DFT results

Q: What does DFT-HSE06 give for an elementary lithium diffusion step from O to O past Si⁴⁺ at the interface of SiO2 with (001)-oriented silicon (structural model A, site 4, Si-O-Si bridges of 126° and 162°)?
A: The formation energy relative to the atom in crystalline Si is -1.36 eV and the migration barrier is 0.857 eV.

Q: What does LDA (SIESTA, on a learned potential's structure, single-ζ) give for a Σ11(113) grain boundary in Cu with O in hole 1 and C for its roomy atom?
A: The specific resistance is 1.059 fΩ m².

Q: What does r2SCAN (VASP, relaxed, force limit: 0.02, k points: 4, spin orbit: False) give for substitutional Sb on Si site 1 of plane 3, with 4 Si nearest neighbors, in sample 3 of an amorphous Ni0.50Si0.50 contact to Si?
A: The segregation energy from the bulk is -0.579 eV, the shift of the electron barrier is -0.801 eV and the volume added by the dopant is 7.31 Å³.

Task: estimate the r2SCAN (VASP, on a learned potential's structure, coarse mesh) result for a Σ11(113) grain boundary in Cu with C in hole 1 and C for its roomy atom and S for its tight atom, in a 5-fold cell.
Answer: segregation energy per defect -0.813 eV and boundary energy -0.383 J/m²

Q: What does PET-MAD (a learned potential) give for a Σ7 twist (0001) grain boundary in Ru with its roomy atom taken out and its tight atom taken out, in a 3-fold cell?
A: The segregation energy per defect is -0.549 eV, the boundary energy is 1.48 J/m² and the excess volume is 0.270 Å.

Task: estimate the r2SCAN (CP2K, on a learned potential's structure, mesh ang: 56, transmission mesh ang: 130) result for a Σ3(111) GB in Cu with B segregated to the large-volume substitutional site.
Answer: specific resistance 0.5213 fΩ m²

Q: What does PET-MAD (a learned potential, unrelaxed) give for tin incorporated in the film on the Si site surrounded by 5 Ti and 2 Si atoms (site 9) in wide sample 10 of silicon contacted with amorphous Ti0.50Si0.50?
A: The segregation energy from the bulk is -0.000551 eV.

Task: estimate the r2SCAN (VASP, four layers) result for oxygen chemisorbed on a one-atom-thick platinum overlayer on the (111) face of iridium.
Answer: O adsorption energy at 1/4 ML -0.726 eV, O adsorption energy from 1/4 to 1/2 ML -0.178 eV, change in work function at 1/4 ML 0.36 eV and upright O vibration at 1/4 ML 466 cm⁻¹

Q: What does PET-MAD (a learned potential) give for the Be atom diffusing along Si⁰–Si²⁺–O at the interface of SiO2 with (001)-oriented Si (model A, entry no. 12, Si–Si length 2.33 Å, Si–O–Si angle 138°)?
A: The energy change in the hop is 0.046 eV and the migration barrier is 0.76 eV.

Q: What does PET-MAD (a learned potential) give for C hopping along O-Si⁴⁺-O at a Si(001)/SiO2 interface, model A (around 30: Si-O-Si 161° and 154°) at +1.5% strain?
A: The energy change in the hop is -0.396 eV and the migration barrier is 1.65 eV.

Task: estimate the the mean of r2SCAN and BEEF-vdW result for O2 on an Os monolayer on Co(0001) under +8% strain with 3/4 ML of preadsorbed O (remark: may be unconverged).
Answer: work function before O2 arrives 6.23 eV

Q: What does PET-MAD (a learned potential) give for O_ads on Rh/Al(111) capped with one monolayer of Ag (strain = -4.5%)?
A: The O adsorption energy at 1/4 ML is -0.975 eV, the O adsorption energy from 1/4 to 1/2 ML is 0.412 eV, the O adsorption energy from 1/2 to 1 ML is 1.58 eV and the upright O vibration at 1/4 ML is 446 cm⁻¹.

Task: estimate the r2SCAN (VASP, relaxed) result for the gallium dopant replacing germanium at site 4 of atomic plane 4 (coordinated by 2 Ge and 2 Si) at the interface between Si0.5Ge0.5 and amorphous Ti0.50(Si,Ge)0.50, sample 1.
Answer: segregation energy from the bulk -0.403 eV, shift of the electron barrier 0.818 eV and volume added by the dopant -0.975 Å³

Q: What does HSE06+SOC give for B for Si in plane 5 (site 1, with 4 Si as neighbours) at a contact of amorphous Ti0.50Si0.50 on Si, sample 1?
A: The segregation energy from the bulk is -0.815 eV and the shift of the electron barrier is 0.914 eV.

Task: estimate the PET-MAD (a learned potential) result for a (10-12) grain boundary in ruthenium doped interstitially with oxygen at position 1.
Answer: segregation energy per defect -1.70 eV, boundary energy -0.844 J/m² and excess volume 0.498 Å

Task: estimate the PET-MAD (a learned potential) result for O2 on the (111) face of platinum with 3/8 of a monolayer of O adatoms at sites neighboring the pair.
Answer: O2 dissociation barrier 0.00 eV and O2 dissociative adsorption energy -1.88 eV

Task: estimate the HSE06 (CP2K, on a learned potential's structure) result for the Si diffusion step along Si⁰–Si³⁺–O in SiO2/Si(110) interface model A (entry 8, d(Si–Si) = 2.34 Å, ∠Si–O–Si = 134°).
Answer: energy change in the hop -0.742 eV and migration barrier 1.43 eV

Q: What does LDA (CP2K, unrelaxed, basis: double-ζ polarised) give for a Σ3(112) grain boundary in Ir with B at interstitial site 1?
A: The specific resistance is 0.5817 fΩ m².

Task: estimate the r2SCAN (VASP, relaxed) result for the In dopant occupying Si site 1 in plane 2 of an amorphous Ti0.50Si0.50 contact to Si (1 Ti and 4 Si nearest neighbors, sample 11).
Answer: segregation energy from the bulk -1.38 eV, shift of the electron barrier 0.0217 eV and volume added by the dopant 4.68 Å³

Task: estimate the PET-MAD (a learned potential) result for O2 on a Zn monolayer on Re(0001) under -3.5% strain with 1/4 ML of preadsorbed O.
Answer: O2 dissociation barrier 0.00 eV and O2 dissociative adsorption energy -5.48 eV

Q: What does DFT-r2SCAN give for Sn_Ge at the a-Ti0.62(Si,Ge)0.38/Si0.5Ge0.5 interface (layer 1, site 3, neighbors: 3 Ti + 1 Ge + 2 Si, sample 3)?
A: The volume added by the dopant is 5.27 Å³, the energy left once the dopant is taken out is 0.00018 eV and the volume change left once the dopant is taken out, in size is 0.077 Å³.

Task: estimate the DFT-HSE06 result for N hopping along O-Si⁴⁺-S(for O) at a Si(111)/SiO2 interface, model A (around 10: Si-O-Si 133° and 122°) (remark: the structure didn't stay intact).
Answer: energy change in the hop -1.89 eV and migration barrier 0.983 eV

Q: What does CCSD(T) at the basis limit give for the insertion of SiHCl into H3Si-NH2?
A: The binding energy of the complex is 86.44 kJ/mol, the insertion barrier is -20.66 kJ/mol and the reaction energy is -201.64 kJ/mol.

Q: What does r2SCAN (VASP, relaxed) give for the carbon impurity occupying germanium site 24, surrounded by 7 Ti, in an amorphous Ti0.50(Si,Ge)0.50 film contacting Si0.5Ge0.5 (wide sample 6)?
A: The segregation energy from the bulk is -0.515 eV, the shift of the electron barrier is -0.046 eV and the volume added by the dopant is -13.4 Å³.

Task: estimate the PET-MAD (a learned potential, unrelaxed) result for S_Si at the a-Ti0.50Si0.50/Si contact (plane 4, site 1, 4 Si neighbours, wide sample 9).
Answer: segregation energy from the bulk -0.1 eV

Q: What does PET-MAD (a learned potential) give for Xe hopping along O-Si⁴⁺-O at a Si(001)/SiO2 interface, model B (around 21: Si-O-Si 150° and 141°)?
A: The energy change in the hop is -0.725 eV and the migration barrier is 5.27 eV.

Task: estimate the DFT-r2SCAN result for substitutional In on Si site 2 (2 Ge and 2 Si neighbors) in layer 3 of the a-Ti0.50(Si,Ge)0.50/Si0.5Ge0.5 interface (sample 9).
Answer: volume added by the dopant 2.40 Å³, energy left once the dopant is taken out 0.00039 eV and volume change left once the dopant is taken out, in size 0.15 Å³

Task: estimate the r2SCAN (our DFT code, four layers) result for O/Zn(0001) at +4% strain.
Answer: O adsorption energy at 1/4 ML -2.26 eV, O adsorption energy from 1/4 to 1/2 ML -1.98 eV, O adsorption energy from 1/2 to 1 ML 0.437 eV, change in work function at 1/4 ML 0.81 eV and upright O vibration at 1/4 ML 365 cm⁻¹

Q: What does PET-MAD (a learned potential) give for Si hopping along Si⁰-Sn(for Si²⁺)-O at a Si(001)/SiO2 interface, model A (entry 38: Si-Si 2.34 Å, Si-O-Si 143°)?
A: The formation energy relative to the atom in crystalline Si is 3.99 eV and the energy change in the hop is -2.73 eV.

Task: estimate the r2SCAN (VASP, relaxed, spin orbit: False) result for the antimony dopant replacing germanium at site 4 of atomic plane 4 (coordinated by 1 Ge and 3 Si) at the interface between Si0.5Ge0.5 and amorphous Ti0.50(Si,Ge)0.50, sample 9.
Answer: segregation energy from the bulk -0.347 eV, shift of the electron barrier -0.564 eV and volume added by the dopant 13.3 Å³

Task: estimate the r2SCAN (VASP, relaxed) result for As_Si at the a-Ti0.50Si0.50/Si contact (plane 4, site 1, 4 Si neighbours, wide sample 10).
Answer: segregation energy from the bulk -0.468 eV, shift of the electron barrier -0.459 eV and volume added by the dopant 1.15 Å³

Q: What does PET-MAD (a learned potential) give for O hopping along Si²⁺-BH(for O)-Ge(for Si³⁺) at a Si(110)/SiO2 interface, model D (across 31: Si-O-Si 163°)?
A: The formation energy relative to the atom in crystalline Si is -1.78 eV and the energy change in the hop is 0.570 eV.